Computed values

Q: What does r2SCAN on r2SCAN+rVV10 geometries give for the reaction Si-H + CH3OH → Si-OCH3 + H2 of one molecule with one Si-H bond in amorphous hydrogenated silicon nitride (SiN:H) with 20 atomic percent hydrogen (simulation cell Si44N62H26) (typical-bond average, N = 3) (remark: barely checked against measurements; the glass is a bond-switching model; probably about 0.2 eV too low, to judge by coupled cluster on molecules)?
A: The transition-state energy relative to the gas-phase molecule and pristine glass is 2.39 eV and the activation barrier ΔE‡ referenced to the molecule's most stable precursor state at the bond is 2.13 eV.

Task: estimate the BEEF-vdW on rev-vdW-DF2 geometries result for an ordered monolayer of the phosphonic acid C18H39O3P (R-PO(OH)2 → RPO3* + H2, R = octadecyl) on pristine Cu(111) (packing density 5.21 molecules/nm², 2 per supercell) (remark: not checked against measurements; includes a rearrangement of the surface).
Answer: energy of reaction per attached molecule starting from the unfunctionalised substrate and the gas (negative if downhill) -0.96 eV

Task: estimate the HISS result for (O2)_i in amorphous In–Ga–Zn–O (In:Ga:Zn = 10:1:1) (at a site beside a void where it rests at charge 0 as a triplet O2 molecule, with O bonded to In at 2.54 Å, and O bonded to Zn at 2.39 Å) (remark: a learned potential made the glass; not checked against measurements, and a related check on crystals missed; one site in one model).
Answer: correlation energy U 0.62 eV

Q: What does DFT-HSE06 give for an O atom (bonded to 1 H at 1.02 Å and 2 Al at 1.75 to 1.81 Å; bonded to the added H; 3.6 Å into the amorphous Al2O3 from the interface) at interstitial H (charge +1; 4.1 Å into the amorphous Al2O3 from the interface) in a stack of amorphous In3GaZn2O8 with an amorphous Al2O3 overlayer (remark: one small model of the interface; includes a wider rearrangement of the stack)?
A: The ground-state O partial charge from intrinsic atomic orbitals is -0.81 e.

Task: estimate the r2SCAN-D4/SMD//B3LYP-D4 with 12 explicit outer waters result for the aqueous equilibrium [Cu(C2H8N2)(H2O)3]²⁺ ⇌ [Cu(C2H8N2)(OH)(H2O)2]⁺ + H⁺ (ligand, in any protonation state: ethylenediamine) (remark: the same calculation in ωB97M-V/SMD missed its lab check; the method's mean absolute error on like measurements is 2.6 log units).
Answer: ionisation constant pKa at 25 °C 5.2

Q: What does r2SCAN+rVV10 give for a single K adatom on suspended graphene with a six-atom vacancy formed by removing one hexagonal ring (remark: this method missed its lab check)?
A: The binding energy at the most stable site, relative to the free atom (positive = bound) is 3.10 eV, the relative energy of the permeation transition state (reference: isolated atom) is -3.01 eV, the formation energy at the most stable site, referenced to bulk K is -2.18 eV, the transition-state energy for passing through the sheet, relative to bulk K is -2.09 eV, the ΔE_min (ref. adatom on pristine sheet) is -1.64 eV and the energy at the top of the pass-through path measured from the adatom state on the pristine monolayer is -1.55 eV.

Q: What does r2SCAN+rVV10 give for the band of the bend of GeH bonded to Ge and two Si (the lower in wavenumber of 2 such; one mode per cell) at the reacting site after the step H2O(g) → OH* + H* (at the two atoms of one dimer (bare Ge and bare Ge)) on otherwise H-covered Si(001)-2×1 (2.4 nm² cell) (remark: not checked against measurements; this method's intensities are noisy on Si and Ge, and weak ones by twofold or more; the product may have lower forms)?
A: The absolute IR intensity A per cell (E-field perpendicular to the surface) is 0.8 km/mol.

Task: estimate the r2SCAN molecular dynamics result for one impact of a neutral 25 eV He atom on monolayer of MoS2 (incident along the normal, aimed at a point 0.1 Å from the highest Mo atom, on a line that passes 1.77 Å from S at the top and 1.80 Å from S at the top, slab at 0 K, at the moment of the greatest force on the projectile) (remark: one trajectory, not a mean).
Answer: net force on the projectile 89.1 eV/Å, d(projectile–nearest Mo) 0.99 Å, signed depth of the projectile from the uppermost host atom (positive downward) 0.58 Å and projectile kinetic energy 0.36 eV

Q: What does scalar-relativistic r2SCAN give for an isolated pair of neutral As and Cs atoms (lowest electronic state found)?
A: The highest occupied orbital eigenvalue εH at 0.7 Å is -3.50 eV, the highest occupied orbital eigenvalue εH at 0.8 Å is -3.70 eV, the highest occupied orbital eigenvalue εH at 0.9 Å is -3.83 eV, the highest occupied orbital eigenvalue εH at 1 Å is -3.99 eV, the highest occupied orbital eigenvalue εH at 1.1 Å is -4.11 eV and the highest occupied orbital eigenvalue εH at 1.2 Å is -4.19 eV.

Q: What does DFT-r2SCAN give for polar Pca2₁ Hf0.5Zr0.5O2 containing Pb on 9.38% of cation sites together with compensating O-site vacancies on 4.69% of O sites (at zero stress, one Zr15Hf14Pb3O61 SQS realization, spatially uniform switching, roles of polar and spacer layers exchanged) (remark: not checked against measurements)?
A: The switching barrier Eb is 53.9 meV per formula unit, the total energy change on polarization reversal with the dopant configuration frozen is 47.3 meV per formula unit and the half the switched polarization along c is 39.1 μC/cm2.

Q: What does DFT-PBEsol give for a single Pt adatom on bare ZrN(100) (unreacted with the surface) (remark: the same calculation in r2SCAN+rVV10 missed its lab check; the program warned about an electronic state)?
A: The single-atom adsorption strength relative to the gas-phase atom (higher = more strongly bound) is 5.20 eV.

Task: estimate the harmonic transition-state theory on r2SCAN+rVV10//rev-vdW-DF2 result for the reaction MoO(acac)* → Mo(acac)* + O* on Mo(321) (acac: acetylacetonate) (remark: the same calculation in rev-vdW-DF2 missed its lab check on barriers; the barrier may be far too high, as the path may not begin at the reactant's lowest pose).
Answer: log₁₀ of the forward rate constant kf (s⁻¹) at 200 °C -0.2, log₁₀ of the forward rate constant kf (s⁻¹) at 300 °C 2.0, log₁₀ of the forward rate constant kf (s⁻¹) at 400 °C 3.6 and log10 of the reverse rate constant in s⁻¹ at 300 °C, per site at unit coverages 5.4